First-principles data

At the LAK on r2SCAN geometries level, an O atom (neighbours Zn at 1.95 Å (which has 4 O), Zn at 2.05 Å (5 O), In at 2.14 Å (4 O), In at 2.27 Å (6 O); 1.93 Å from the defect) at an O vacancy (charge +2; the missing O was bonded to 1 In and 3 Zn; nearest metals Zn at 2.3 Å, In at 2.3 Å, Zn at 2.6 Å, Zn at 2.7 Å and Zn at 2.7 Å) in a-InZnO (In:Zn = 1:3) (remark: such values missed their lab check; a learned potential made the glass) shows a quadrupole coupling C_Q of ¹⁷O of -2.75 MHz and a field-gradient asymmetry η of 0.30.